r²SCAN+rVV10 predicts that Y3AsTe3 [P21/m] has a shear modulus of 28 GPa and a Young modulus of 70 GPa.
r²SCAN+U predicts that SrZnCo(PO4)2 [P-1] has a shear modulus of 43 GPa and a Young modulus of 111 GPa.
DFT (r2SCAN) gives Be4NbTi [F-43m] a shear modulus of 114 GPa and a Young modulus of 269 GPa.
r²SCAN+rVV10 gives C4H4O3N2 [P212121] a shear modulus of 8 GPa and a Young modulus of 20 GPa.
r²SCAN+rVV10 gives CdI2-type magnesium diiodide [P-3m1] a shear modulus of 11 GPa and a Young modulus of 26 GPa.
DFT (r2SCAN) gives ZnSiF6 (zinc silicofluoride) [R-3] a shear modulus of 39 GPa and a Young modulus of 88 GPa.
DFT (r2SCAN) predicts that NbIrZn [P-62m] has a shear modulus of 76 GPa and a Young modulus of 204 GPa.
r²SCAN+rVV10 gives Nd2MgSe4 [Fd-3m] a shear modulus of 19 GPa and a Young modulus of 50 GPa.
r²SCAN+rVV10 predicts that PdSb7Te16F48 [P1] has a shear modulus of 9 GPa and a Young modulus of 23 GPa.
DFT (r2SCAN) gives Al2NiCo [P4/mmm] a shear modulus of 105 GPa and a Young modulus of 263 GPa.
DFT (r2SCAN) predicts that BaZr(BO3)2 (barium zirconium borate) [R-3c] has a shear modulus of 36 GPa and a Young modulus of 96 GPa.
r²SCAN+rVV10 gives TiTa4S10 [R3m] a shear modulus of 30 GPa and a Young modulus of 75 GPa.
DFT (r2SCAN) predicts that Sc2CuSi [P21/m] has a shear modulus of 38 GPa and a Young modulus of 100 GPa.
DFT (r2SCAN) gives ZnSnB2O6 [R-3] a shear modulus of 77 GPa and a Young modulus of 202 GPa.
DFT (r2SCAN) gives Cu4MgY3 [R-3m] a shear modulus of 29 GPa and a Young modulus of 78 GPa.
r²SCAN+rVV10 gives AlBaGe [P-6m2] a shear modulus of 39 GPa and a Young modulus of 93 GPa.
DFT (r2SCAN) predicts that PtOs5 [C2/m] has a shear modulus of 245 GPa and a Young modulus of 608 GPa.
DFT (r2SCAN) predicts that ZnFe4 [I4/m] has a shear modulus of 55 GPa and a Young modulus of 148 GPa.
DFT (r2SCAN) predicts that MgPd2Cu [I4/mmm] has a shear modulus of 50 GPa and a Young modulus of 133 GPa.
DFT (r2SCAN) predicts that Ga2Co21B6 [Fm-3m] has a shear modulus of 88 GPa and a Young modulus of 235 GPa.
DFT (r2SCAN) predicts that TaY3N4 [Cmmm] has a shear modulus of 151 GPa and a Young modulus of 365 GPa.
DFT (r2SCAN) predicts that TiHf16Zn15O48 [P1] has a shear modulus of 75 GPa and a Young modulus of 201 GPa.
DFT (r2SCAN) predicts that GaCuOS [P4/nmm] has a shear modulus of 33 GPa and a Young modulus of 90 GPa.
DFT (r2SCAN) predicts that IrTaSi [Pnma] has a shear modulus of 139 GPa and a Young modulus of 358 GPa.